DFT results

a symmetry test for piezoelectricity predicts that NaAgBr2 (Pmmn) has a max. piezoelectric shear coefficient d_shear of 0.0 pC/N.